Calculations on the reaction O-As(NMe2)2* + H2O → O-As(NMe2)(OH)* + HNMe2 (co-reactant's ligand exchange; following O-H* + As(NMe2)3 → O-As(NMe2)2* + HNMe2; the grafted As is bonded to one O of the surface) on hydroxylated α-cristobalite SiO$_2$(101) (single silanols, 4.9 OH/nm²) (slab area 1.63 nm² per cell) with r2SCAN+rVV10 yield a length of the new As-O bond in the product of 1.84 Å and a length of the new H-O bond in the product of 0.97 Å.